monoclinic ZnCd2S2Se (Cm), neutral selenium-site vacancy (V_Se) (site 1 of 2), 24-atom supercell by r²SCAN -> mean outward displacement of first-shell atoms from the defect site -0.225 Å, maximum host-atom displacement Δr_max 0.510 Å
Ti5Co6Ni (C2/m), neutral Ti-on-Co antisite (next to 5 Co, 1 Ni and 7 Ti), 24-atom cell by r²SCAN -> mean outward displacement of first-shell atoms from the defect site 0.040 Å, maximum host-atom displacement Δr_max 0.247 Å
tetragonal Ga2ScY2 (P4/mbm), neutral scandium-site vacancy (V_Sc), 30-atom supercell by r²SCAN -> mean outward displacement of first-shell atoms from the defect site 0.163 Å, maximum host-atom displacement Δr_max 0.165 Å
orthorhombic GaIn5P2Sb4 (Pmm2), neutral indium-site vacancy (V_In) (site 5 of 5), 24-atom supercell by r²SCAN -> mean outward displacement of first-shell atoms from the defect site -0.475 Å, maximum host-atom displacement Δr_max 0.740 Å
tetragonal Pt2MoW (P4/mmm), neutral platinum-site vacancy (V_Pt), 32-atom supercell by r²SCAN -> mean outward displacement of first-shell atoms from the defect site -0.058 Å, maximum host-atom displacement Δr_max 0.084 Å
CoPtNi6 (P-6m2), neutral Co-on-Ni antisite (site 1 of 2), 24-atom cell by r²SCAN -> mean outward displacement of first-shell atoms from the defect site -0.004 Å, maximum host-atom displacement Δr_max 0.027 Å
tetragonal Mg2EuH6 (P4/mmm), neutral hydrogen-site vacancy (V_H) (14-fold site), 36-atom supercell by PBEsol -> mean outward displacement of first-shell atoms from the defect site -0.017 Å, maximum host-atom displacement Δr_max 0.059 Å
orthorhombic Ta3ZrC4 (Pmmm), neutral tantalum-site vacancy (V_Ta) (site 2 of 2), 32-atom supercell by r²SCAN -> mean outward displacement of first-shell atoms from the defect site 0.051 Å, maximum host-atom displacement Δr_max 0.057 Å
NbIrCu4 (F-43m), neutral Cu-on-Ir antisite, 24-atom cell by r²SCAN -> mean outward displacement of first-shell atoms from the defect site 0.002 Å, maximum host-atom displacement Δr_max 0.071 Å
Sr5IrSnN2 (P4/mmm), neutral N vacancy, 36-atom cell by r²SCAN (remark: not the ground state) -> mean outward displacement of first-shell atoms from the defect site -0.051 Å, maximum host-atom displacement Δr_max 0.085 Å
Sc2Ti2BiSb (I4mm), neutral Sc-on-Bi antisite, 30-atom cell by r²SCAN -> mean outward displacement of first-shell atoms from the defect site -0.012 Å, maximum host-atom displacement Δr_max 0.058 Å
cubic SnRhZrLi (F-43m), neutral rhodium-site vacancy (V_Rh), 32-atom supercell by r²SCAN -> mean outward displacement of first-shell atoms from the defect site -0.082 Å, maximum host-atom displacement Δr_max 0.098 Å
Zr2AuAl3 (R-3m), neutral Al vacancy, 48-atom cell by r²SCAN -> mean outward displacement of first-shell atoms from the defect site -0.074 Å, maximum host-atom displacement Δr_max 0.092 Å
Heusler AlNi2Hf (Fm-3m), neutral aluminum-on-nickel antisite (Al_Ni), 32-atom supercell by r²SCAN -> mean outward displacement of first-shell atoms from the defect site 0.079 Å, maximum host-atom displacement Δr_max 0.092 Å
tetragonal Ru2WTa3 (P4/mmm), neutral tantalum-site vacancy (V_Ta) (8-fold site), 24-atom supercell by r²SCAN -> mean outward displacement of first-shell atoms from the defect site 0.014 Å, maximum host-atom displacement Δr_max 0.111 Å
tetragonal Al4Ni2PtCo (I4/mmm), neutral cobalt-on-platinum antisite (Co_Pt), 32-atom supercell by r²SCAN -> mean outward displacement of first-shell atoms from the defect site -0.064 Å, maximum host-atom displacement Δr_max 0.065 Å